Calculated properties

PBE run on HfSiC₂ (space group No. 186), neutral Si_{C} (next to 1 Hf and 3 Si), +0.8% biaxial epitaxial strain on (0001) (ordered-phase indexing), 32-atom simulation cell finished: computed widest gap near the Fermi level = 0.672 eV, computed gap between filled and empty levels = 0.672 eV
HSE06@PBE run on W₂S₂SeTe (space group No. 156), Mo_{W} (next to 3 S and 3 Te), site fraction 1/8 finished: computed widest gap near the Fermi level = 1.082 eV, computed gap between filled and empty levels = 1.082 eV
r²SCAN run on AgAuO (space group Cmme), Mg substituting for Au, 1 in 8 finished: computed widest gap near the Fermi level = 0.944 eV, computed gap between filled and empty levels = 0.000 eV
PBE run on α-boron finished: computed widest gap near the Fermi level = 1.541 eV, computed gap between filled and empty levels = 1.541 eV; vs expt.: B (phase not stated): band gap = 1.5 eV (0 K)
WC run on LuSi₂TaO₈ (space group No. 82) finished: computed widest gap near the Fermi level = 3.400 eV, computed gap between filled and empty levels = 3.400 eV
mBJ run on Al₄BAs₅ (space group No. 8), Zn_{Al} (site 3 of 4), site fraction 1/12 finished: computed widest gap near the Fermi level = 0.701 eV, computed gap between filled and empty levels = 0.000 eV
SCAN run on ordered Sn₀.₂₅Si₀.₇₅C (space group No. 215), neutral Si_{C}, supercell of 32 atoms finished: computed widest gap near the Fermi level = 1.081 eV, computed gap between filled and empty levels = 1.081 eV
r2SCAN+rVV10 run on Lu3GaO6 (space group R-3), neutral O vacancy (site 1 of 2), 40-atom cell finished: computed widest gap near the Fermi level = 3.161 eV, computed gap between filled and empty levels = 3.161 eV
HSEsol run on ordered Ga₀.₂Al₀.₈P (space group No. 8), neutral Cuᵢ, supercell of 30 atoms finished: computed widest gap near the Fermi level = 1.849 eV, computed gap between filled and empty levels = 0.000 eV
revPBE run on Ga2AlP3 (space group P3m1) finished: computed widest gap near the Fermi level = 1.570 eV, computed gap between filled and empty levels = 1.570 eV
r2SCANh run on ordered Mg₀.₆Zn₀.₄O (space group No. 166), neutral Va_{Mg} (site 2 of 2), supercell of 40 atoms finished: computed widest gap near the Fermi level = 3.721 eV, computed gap between filled and empty levels = 0.000 eV, net spin moment of the cell = 2 μB, largest spin moment on one atom = 0.241 μB
rSCAN run on silicon carbide (space group No. 160), with +2% equibiaxial strain applied parallel to (111) finished: computed widest gap near the Fermi level = 1.621 eV, computed gap between filled and empty levels = 1.621 eV; vs expt.: unstrained SiC (α, P63mc): band gap = 3.03 eV (0 K)
HSE06+D3(BJ) run on Ta2NbVO10 (space group Pm) finished: computed widest gap near the Fermi level = 2.813 eV, computed gap between filled and empty levels = 2.813 eV
HSE06@PBE run on ordered Ga₀.₇₅Al₀.₂₅P (space group No. 115), As_{P} (next to 4 Ga), site fraction 1/16 finished: computed widest gap near the Fermi level = 2.177 eV, computed gap between filled and empty levels = 2.177 eV
B3LYP run on MgZnW₂O₈ (space group No. 3) finished: computed widest gap near the Fermi level = 4.664 eV, computed gap between filled and empty levels = 4.664 eV
PBE run on ZnAlGaSe4 (space group I-4), In substituting for Ga, 1 in 5 finished: computed widest gap near the Fermi level = 1.905 eV, computed gap between filled and empty levels = 1.905 eV